rhombohedral Sn2Sr2BaNa2 in R-3m, no. 166, Sn-119 Moessbauer spectrometry by r²SCAN → Sn IS vs. CaSnO3 or SnO2 1.83 mm/s, ΔEQ(Sn) -0.21 mm/s, Vzz(Sn) 2.54 ×10²¹ V/m², EFG asymmetry parameter η at the Sn site 0.00
trigonal AgLaP2Se6 in P-31c, no. 163 by r²SCAN+rVV10 → Vzz(P) -0.167 ×10²¹ V/m², EFG asymmetry parameter η at the P site 0.00, Vzz(Se) 44.7 ×10²¹ V/m², EFG asymmetry parameter η at the Se site 0.18
monoclinic La3AsO3 in C2/m, no. 12 by r²SCAN → band gap pressure coefficient 2.8 meV/GPa, calculated band gap volume deformation potential -0.24 eV, calculated dE_g^dir/d ln V -0.15 eV, hydrostatic bulk modulus 87.5 GPa
MnRh14Zn in Amm2 by r²SCAN → total magnetic moment per atom 0.00 Bohr magnetons per atom
MgGeF6 in Fm-3m by r²SCAN → formation enthalpy -3.13 eV atom⁻¹
monoclinic Sn2AlTi8 in C2/m, no. 12 by r²SCAN → maximum spin moment within an atomic sphere 0.73 μ_B
hexagonal YF3 in P63cm, no. 185 by r²SCAN → hole effective mass in the ab plane 20 m₀, c-axis hole mass mh,c 3.2 m₀
rhombohedral NpCsF6 in R-3, no. 148 by r²SCAN+U → saturation magnetization 0.15 T
orthorhombic NbAg3O4 in Pmn21, no. 31 by r²SCAN → energy spacing of the two uppermost valence bands 0.00 eV
orthorhombic Ba2SbTeSe5 in Cmc21, no. 36 by r²SCAN+rVV10 → number of electrons in occupied 5p states per Ba atom 6.0, occupied Ba 5p band center relative to the Fermi level -13.37 eV, number of electrons in occupied 5s states per Sb atom 1.7, occupied Sb 5s band center relative to the Fermi level -9.61 eV, number of electrons in occupied 5p states per Sb atom 2.6, number of electrons in occupied 5s states per Te atom 1.9
tetragonal Al2Rh2Co2MnTi in P-4m2, no. 115 by r²SCAN → formation enthalpy -0.74 eV atom⁻¹
tetragonal RhNi3La2Sb4 in P-4m2, no. 115 by r²SCAN → Drude plasma frequency 3.48 eV, RMS Fermi velocity 4.50 ×10⁵ m/s, ρ0 × λ 19.6 ×10⁻¹⁶ Ω m², minimum plasma energy ħω_p 2.72 eV, largest principal plasma frequency 3.81 eV, best-axis ρλ 16.0 ×10⁻¹⁶ Ω m²
orthorhombic FeGdSb3 in Pbcm, no. 57 by r²SCAN → nearest-neighbour Fe–Fe distance 2.53 Å, shortest Fe–Sb bond length 2.61 Å, nearest-neighbour Sb–Sb distance 3.00 Å, shortest Gd–Sb bond length 3.18 Å
monoclinic Sc2MnK3S6 in C2/m, no. 12 by r²SCAN → electron DOS mass mde 13 m₀, Nc at room temperature 1.2e+21 per cm³, energy offset of the next same-spin conduction band 1.15 eV, mh* 8.2 m₀, hole DOS effective mass 10 m₀, NV (300 K) 8.2e+20 per cm³
orthorhombic Hf3CAs in Cmcm, no. 63 by r²SCAN → average volume of hafnium atoms by Bader partitioning 14.9 Å^3, average volume of carbon atoms by Bader partitioning 14.2 Å^3, average volume of arsenic atoms by Bader partitioning 23.6 Å^3
monoclinic Pt3Si4 in C2/m, no. 12 by r²SCAN → N(EF) including spin-orbit coupling 0.30 per eV per atom, binding energy per atom relative to free atoms (SOC included) 5.39 eV atom⁻¹
rhombohedral Ga2Fe2V3 in R-3m, no. 166 by r²SCAN → total magnetic moment per atom 0.00 Bohr magnetons per atom
hexagonal In3Rh2NiY3 in P-62m, no. 189 by r²SCAN (remark: metallic, and in good metals electrons carry most of the heat) → B/G ratio 2.75, speed of sound (longitudinal) 4.40 km/s, shear sound velocity 2.17 km/s, average sound velocity 2.44 km/s, θD 265 K, minimum phonon thermal conductivity 0.65 W/mK
rhombohedral TaAm3LiO6 in R-3c, no. 167 by r²SCAN → electron DOS mass mde 1.9 m₀, Nc at room temperature 6.4e+19 per cm³, energy offset of the next same-spin conduction band 0.40 eV, mh* 16 m₀, hole DOS effective mass 11 m₀, NV (300 K) 8.8e+20 per cm³
orthorhombic SnCa in Cmcm, no. 63 by r²SCAN → modulus of rigidity (G) 25.8 GPa, Young's modulus E 64.3 GPa, transverse contraction ratio 0.24, mass density 4.35 g/cm3, hydrostatic bulk modulus 41.7 GPa, A^U 0.42
half-Heusler SnCoV by r²SCAN shifted to the HSE06 gap → direct absorption coefficient at 589 nm 120 per μm, theoretical maximum power conversion efficiency of a 0.5 μm thick solar cell from direct absorption 17.9 %
monoclinic SnAuAs2 in C2/m, no. 12, Sn-119 Moessbauer spectrometry by r²SCAN → Sn IS vs. CaSnO3 or SnO2 2.74 mm/s, ΔEQ(Sn) -1.05 mm/s, Vzz(Sn) 11.6 ×10²¹ V/m², EFG asymmetry parameter η at the Sn site 0.75
rhombohedral ReNa2Br6 in R-3, no. 148 by r²SCAN+rVV10 shifted to the HSE06 gap → long-wavelength refractive index 1.99, ε_inf 3.97, optical constant n at 589 nm 2.09, long-wavelength birefringence 0.010, optical birefringence at 589 nm 0.022, Abbe value 11
tetragonal ZnLa2 in I4/mmm, no. 139 by r²SCAN → average La Bader charge 0.66 e, average Zn Bader charge -1.31 e
trigonal Pd2CaSrP2 in P-3m1, no. 164 by r²SCAN → product of resistivity and electron mean free path along the least favourable axis 99.0 ×10⁻¹⁶ Ω m²
hexagonal Ga2NiTa6 in P-62m, no. 189 by r²SCAN (remark: metallic, and in good metals electrons carry most of the heat) → B/G ratio 2.02, speed of sound (longitudinal) 4.91 km/s, shear sound velocity 2.68 km/s, average sound velocity 2.99 km/s, θD 350 K, minimum phonon thermal conductivity 0.88 W/mK
monoclinic Pu2NpRb3S6 in C2/m, no. 12 by r²SCAN+rVV10 → average Rb Bader charge 0.80 e, average Np Bader charge 1.90 e, average Pu Bader charge 1.82 e, average S Bader charge -1.32 e
monoclinic CdHF3 in P21/c, no. 14 by r²SCAN → formation enthalpy -2.15 eV atom⁻¹
monoclinic NpSc2Ag2S6 in C2/m, no. 12 by r²SCAN → shortest Ag–S bond length 2.52 Å, shortest Sc–S bond length 2.59 Å, shortest Np–S bond length 2.68 Å
orthorhombic SnAuSr in Pnma, no. 62 by r²SCAN → B0 56 GPa
SrSn2P2 in P-3m1 by r²SCAN+rVV10 → interband contribution to ε2 at 3 eV 18, interband contribution to ε2 at 5 eV 9.7
orthorhombic FeNb2Hf in Cmcm, no. 63 by r²SCAN → density of states at the Fermi energy 0.91 per eV per atom